At the r2SCAN+rVV10 level, triclinic C₂₀H₁₆N₆O₈S₂ in #2 shows an electron effective mass for density of states calculations of 14 m_0, a CB effective density of states at 300 K of 1.4e+21 per cm³, a gap to the next-higher conduction band of 0.10 eV, an effective hole mass of 4.9 m_0, a hole density-of-states effective mass of 6.9 m_0 and a N_v at 300 K of 4.5e+20 per cm³.
According to r2SCAN+U+rVV10, TlCoSbCl6 in P312 has an electron effective mass for density of states calculations of 10 m_0, a CB effective density of states at 300 K of 8.4e+20 per cm³, a separation between the lowest conduction band and the next one of the same spin of 0.53 eV, a ΔE from CBM to opposite-spin CBM of 0.91 eV, an effective hole mass of 2.4 m_0 and a hole density-of-states effective mass of 1.5 m_0.
According to r2SCAN, Ca3Rh(CN)3 in P63/m has an electron effective mass for density of states calculations of 0.85 m_0, a CB effective density of states at 300 K of 2e+19 per cm³, a gap to the next-higher conduction band of 0.82 eV, an effective hole mass of 3.1 m_0, a hole density-of-states effective mass of 11 m_0 and a N_v at 300 K of 9.1e+20 per cm³.
According to r2SCAN, GeSi2O6 in C2/c has an electron effective mass for density of states calculations of 0.56 m_0, a CB effective density of states at 300 K of 1e+19 per cm³, a gap to the next-higher conduction band of 1.95 eV, an effective hole mass of 3.4 m_0, a hole density-of-states effective mass of 3.2 m_0 and a N_v at 300 K of 1.4e+20 per cm³.
At the r2SCAN+U level, K4FeO4 in P-1 shows an electron effective mass for density of states calculations of 16 m_0, a CB effective density of states at 300 K of 1.6e+21 per cm³, a separation between the lowest conduction band and the next one of the same spin of 0.02 eV, an effective hole mass of 8.2 m_0, a hole density-of-states effective mass of 12 m_0 and a N_v at 300 K of 1e+21 per cm³.
According to r2SCAN+rVV10, trigonal ordered Cs₀.₅Na₀.₅AgPo in #164 has an electron effective mass for density of states calculations of 0.060 m_0, a CB effective density of states at 300 K of 3.7e+17 per cm³, a gap to the next-higher conduction band of 0.39 eV, an effective hole mass of 0.43 m_0, a hole density-of-states effective mass of 0.88 m_0 and a N_v at 300 K of 2.1e+19 per cm³.
At the r2SCAN+rVV10 level, monoclinic Ba₃Ga₂Te₆ (barium gallium telluride) in #15 shows an electron effective mass for density of states calculations of 1.1 m_0, a CB effective density of states at 300 K of 2.8e+19 per cm³, a gap to the next-higher conduction band of 0.22 eV, an effective hole mass of 0.73 m_0, a hole density-of-states effective mass of 0.77 m_0 and a N_v at 300 K of 1.7e+19 per cm³.
At the r2SCAN+U level, Ba2InUO6 in I4/m shows an electron effective mass for density of states calculations of 4.3 m_0, a CB effective density of states at 300 K of 2.2e+20 per cm³, a separation between the lowest conduction band and the next one of the same spin of 0.08 eV, a hole density-of-states effective mass of 35 m_0, a N_v at 300 K of 5.2e+21 per cm³ and a ΔE to next VB (same spin) of 1.08 eV.
According to r2SCAN+rVV10, orthorhombic C₈H₁₆CuN₂O₅ in #59 has an electron effective mass for density of states calculations of 10 m_0, a CB effective density of states at 300 K of 8e+20 per cm³, a separation between the lowest conduction band and the next one of the same spin of 0.00 eV, an effective hole mass of 4.4 m_0, a hole density-of-states effective mass of 5.3 m_0 and a N_v at 300 K of 3e+20 per cm³.
At the r2SCAN+U+rVV10 level, tetragonal Li₂FeI₄ (lithium iron iodide) in #111 shows an electron effective mass for density of states calculations of 15 m_0, a CB effective density of states at 300 K of 1.5e+21 per cm³, a separation between the lowest conduction band and the next one of the same spin of 0.15 eV, an effective hole mass of 5.2 m_0, a hole density-of-states effective mass of 6.0 m_0 and a N_v at 300 K of 3.7e+20 per cm³.
According to r2SCAN+rVV10, monoclinic C₆H₁₈O₈P₂Zn in #15 has an electron effective mass for density of states calculations of 1.7 m_0, a CB effective density of states at 300 K of 5.7e+19 per cm³, a gap to the next-higher conduction band of 0.92 eV, an effective hole mass of 1.5 m_0, a hole density-of-states effective mass of 11 m_0 and a N_v at 300 K of 9.7e+20 per cm³.
According to r2SCAN+rVV10, hexagonal MoAt₃ in #193 has an electron effective mass for density of states calculations of 1.3 m_0, a CB effective density of states at 300 K of 3.7e+19 per cm³, a separation between the lowest conduction band and the next one of the same spin of 0.00 eV, an effective hole mass of 2.0 m_0, a hole density-of-states effective mass of 5.4 m_0 and a N_v at 300 K of 3.2e+20 per cm³.
According to r2SCAN+U, TlMnAlF6 in P312 has an electron effective mass for density of states calculations of 1.5 m_0, a CB effective density of states at 300 K of 4.4e+19 per cm³, a separation between the lowest conduction band and the next one of the same spin of 1.20 eV, a ΔE from CBM to opposite-spin CBM of 0.05 eV, an effective hole mass of 12 m_0 and a hole density-of-states effective mass of 8.1 m_0.
At the r2SCAN level, orthorhombic K₂Zn₅As₄ (potassium zinc arsenide) in #63 shows an electron effective mass for density of states calculations of 0.26 m_0, a CB effective density of states at 300 K of 3.2e+18 per cm³, a gap to the next-higher conduction band of 0.47 eV, an effective hole mass of 0.44 m_0, a hole density-of-states effective mass of 1.2 m_0 and a N_v at 300 K of 3.2e+19 per cm³.
At the r2SCAN+U level, orthorhombic CrCmO₃ in #62 shows an electron effective mass for density of states calculations of 4.3 m_0, a CB effective density of states at 300 K of 2.2e+20 per cm³, a separation between the lowest conduction band and the next one of the same spin of 0.00 eV, an effective hole mass of 6.6 m_0, a hole density-of-states effective mass of 10 m_0 and a N_v at 300 K of 8.3e+20 per cm³.
At the r2SCAN level, monoclinic KNaNbF₆ (potassium sodium niobium fluoride) in #15 shows an electron effective mass for density of states calculations of 26 m_0, a CB effective density of states at 300 K of 3.4e+21 per cm³, a separation between the lowest conduction band and the next one of the same spin of 0.00 eV, a ΔE from CBM to opposite-spin CBM of 0.44 eV, an effective hole mass of 47 m_0 and a hole density-of-states effective mass of 12 m_0.
At the r2SCAN level, LiScP2O7 in P21 shows an electron effective mass for density of states calculations of 4.6 m_0, a CB effective density of states at 300 K of 2.4e+20 per cm³, a gap to the next-higher conduction band of 0.06 eV, an effective hole mass of 8.2 m_0, a hole density-of-states effective mass of 12 m_0 and a N_v at 300 K of 1e+21 per cm³.
According to r2SCAN+rVV10, trigonal Mg₂GeBr₆ in #162 has an electron effective mass for density of states calculations of 1.2 m_0, a CB effective density of states at 300 K of 3.1e+19 per cm³, a gap to the next-higher conduction band of 0.36 eV, an effective hole mass of 1.6 m_0, a hole density-of-states effective mass of 2.0 m_0 and a N_v at 300 K of 7.1e+19 per cm³.
At the r2SCAN level, trigonal PbInGaF₆ (lead indium gallium fluoride) in #149 shows an electron effective mass for density of states calculations of 5.7 m_0, a CB effective density of states at 300 K of 3.4e+20 per cm³, a gap to the next-higher conduction band of 0.80 eV, an effective hole mass of 2.0 m_0, a hole density-of-states effective mass of 2.8 m_0 and a N_v at 300 K of 1.2e+20 per cm³.
According to r2SCAN+U, triclinic Na₂CeNpBr₈ (sodium cerium neptunium bromide) in #2 has an electron effective mass for density of states calculations of 10 m_0, a CB effective density of states at 300 K of 8e+20 per cm³, a separation between the lowest conduction band and the next one of the same spin of 0.00 eV, a ΔE from CBM to opposite-spin CBM of 0.87 eV, an effective hole mass of 27 m_0 and a hole density-of-states effective mass of 7.9 m_0.
According to r2SCAN+rVV10, monoclinic ordered Hg₀.₅Cd₀.₅Se in #8 has an electron effective mass for density of states calculations of 0.028 m_0, a CB effective density of states at 300 K of 1.2e+17 per cm³, a gap to the next-higher conduction band of 1.46 eV, an effective hole mass of 0.96 m_0, a hole density-of-states effective mass of 1.2 m_0 and a N_v at 300 K of 3.4e+19 per cm³.
At the r2SCAN level, Na2MgGaF7 in Imma shows an electron effective mass for density of states calculations of 0.57 m_0, a CB effective density of states at 300 K of 1.1e+19 per cm³, a gap to the next-higher conduction band of 2.65 eV, an effective hole mass of 5.8 m_0, a hole density-of-states effective mass of 9.3 m_0 and a N_v at 300 K of 7.1e+20 per cm³.
At the r2SCAN level, orthorhombic BaZnOS (barium zinc oxysulfide) in #29 shows an electron effective mass for density of states calculations of 0.31 m_0, a CB effective density of states at 300 K of 4.4e+18 per cm³, a gap to the next-higher conduction band of 0.64 eV, an effective hole mass of 1.1 m_0, a hole density-of-states effective mass of 5.1 m_0 and a N_v at 300 K of 2.9e+20 per cm³.
According to r2SCAN, Ra2InNbO6 in Fm-3m has an electron effective mass for density of states calculations of 5.4 m_0, a CB effective density of states at 300 K of 3.1e+20 per cm³, a gap to the next-higher conduction band of 0.27 eV, an effective hole mass of 2.4 m_0, a hole density-of-states effective mass of 10 m_0 and a N_v at 300 K of 8.5e+20 per cm³.